Computed values

At the rev-vdW-DF2 level, one Cu atom on free-standing monolayer 1H-TaS2 with O in place of one S of the upper face (remark: not checked against measurements) shows a ΔE‡ for downward passage through the sheet, relative to the landing site on the upper face of 2.43 eV and a penetration barrier from below, relative to the landing site of 2.84 eV.

According to r2SCAN meta-GGA, N_O with an additional F near the a-SiO$_{2}$/a-InGaZnO$_{4}$ interface, model 2 (in the amorphous InGaZnO$_{4}$, 1.5 Å away from interface 1) (remark: one site in one model; includes a wider rearrangement of the stack; not checked against measurements) has a passivation reaction energy referenced to F$_{2}$ molecules, with the Fermi level at mid-gap of amorphous InGaZnO$_{4}$ (negative = exothermic) of -2.80 eV and an energy of reaction for passivation from HF with 1/2 H$_{2}$ given off, Fermi energy at midgap of amorphous InGaZnO$_{4}$ (negative = exothermic) of 0.02 eV.

According to r2SCAN meta-GGA, an In atom (bonded to 6 O; 3.86 Å from the defect) at interstitial H (charge -1; as H on metal; nearest metals Ga at 1.6 Å, Ga at 2.5 Å, Ga at 2.5 Å, In at 2.9 Å and Ga at 3.2 Å) in amorphous indium gallium oxide with an atomic In:Ga ratio of 1:1 (remark: such values missed their lab check, which had only other elements; a learned potential made the glass; usually not the lowest form at this charge) has an indium-115 quadrupolar coupling C_Q of -177 MHz and a quadrupolar asymmetry of 0.57.

At the r2SCAN meta-GGA level, diffusion of the Cu self-interstitial along the (101)[010] symmetric tilt grain boundary in θ-CuAl2 (remark: not checked against measurements; a lower structure of the clean boundary exists) shows a defect formation energy at the boundary minus that of the same defect in bulk CuAl$_{2}$ of -0.85 eV.

According to B2GP-PLYP-D3(BJ)//ωB97X-D3(BJ), dissociative electron capture by NiPr in the gas phase giving CH$_{3}$CHN + CH$_{3}$⁻ (parent molecule: isopropylnitrene) (remark: not checked against measurements) has a thermochemical threshold at 0 K of 0.86 eV.

At the r2SCAN+rVV10 level, a freestanding Hf$_{0.5}$Zr$_{0.5}$O$_{2}$ membrane with (100) faces and 4 cation layers, derived from the antipolar orthorhombic Pbca polymorph (pristine surface, alternating planes of hafnium and zirconium, indexed using lattice parameters 10.0, 5.2 and 5.1 Å) (remark: not checked against measurements; the k-mesh can miss a band edge) shows an electron affinity E$_{vac}$ − E$_{C}$ (bulk E$_{C}$, avg. of both faces) of 3.35 eV.

According to a collision-limit estimate on ωB97M-V//PBE0-D3(BJ), the gas-phase reaction ZnMe(SiCl3) → ZnMe + SiCl3 (remark: not checked against measurements) has a common logarithm of an upper bound on the high-pressure-limit rate constant in s⁻¹ at 200 °C of -15.2, a common logarithm of an upper bound on the high-pressure-limit rate constant in s⁻¹ at 300 °C of -9.3 and a common logarithm of an upper bound on the high-pressure-limit rate constant in s⁻¹ at 400 °C of -5.1.

At the RPBE//rev-vdW-DF2 level, the reaction 3 IrF6(g) + 19/2 SiH3N(CH3)2(g) → Ir3Si5(s) + 9/2 SiF4(g) + 19/2 HN(CH3)2(g) + 19/2 H2(g) (remark: this method missed its lab check, putting depositions too far uphill) shows an electronic reaction energy ΔE$_{r}$ of -42.97 eV, a reaction free energy at 200 °C with each gas at 1 bar of -48.27 eV, a reaction free energy at 300 °C with each gas at 1 bar of -49.42 eV and a reaction free energy at 400 °C with each gas at 1 bar of -50.58 eV.

According to PBEsol on r2SCAN+rVV10 geometries, Al-site Mg paired with Al-site Hf at the (10$\bar{1}$0) 180° domain boundary in AlN (wurtzite) (zigzag IDB*, q = 0, defect sites (0.333, 0.667, 0) and (-0.333, 0.333, -0.5) in the nonpolar parent cell, 1 defect per 93 Å²) (remark: not checked against measurements) has an E$_{bind}$ (defect–wall, positive when attractive) of 0.053 eV and an abs(ΔE) between the two domains of 0.073 eV.

At the HSE06 hybrid DFT level, carbon substituting for oxygen in low quartz (O$_{2}$Si) (charge -1, spin 1/2, about C1 symmetry, nucleus: O with 2 Si at 1.61 to 1.66 Å, 2.77 Å from the atom with the most spin) shows a ¹⁷O hyperfine coupling (A$_{xx}$ + A$_{yy}$ + A$_{zz}$)/3 of -3.12 MHz, an electron–nuclear dipolar coupling constant T for ¹⁷O (A∥ = A$_{iso}$ + 2T) of -2.77 MHz, a C$_{Q}$(¹⁷O) of -4.80 MHz, a η$_{EFG}$ of 0.22, a Voronoi spin population of the atom of 0.015 electrons and a PAW-sphere p spin population of the atom of 0.011 electrons.

At the r2SCAN meta-GGA level, an O atom (bonded to 1 In and 2 Ga at 1.83 to 2.16 Å) (the lower in coupling of 2 such) in amorphous In-Ga-Zn oxide (In:Ga:Zn = 1:4:1) (defect-free, quenched sample 1) (remark: such values missed their lab check; a learned potential made the glass) shows a C_Q (e²qQ/h) of ¹⁷O of 4.06 MHz and a quadrupolar asymmetry of 0.49.

At the B2GP-PLYP-D3(BJ)//ωB97X-D3(BJ) level, the gas-phase dissociative ionization e⁻ + ScMe2 → ScMe⁺ + CH3 + 2 e⁻ (remark: not checked against measurements) shows a thermochemical threshold at 0 K of 8.76 eV.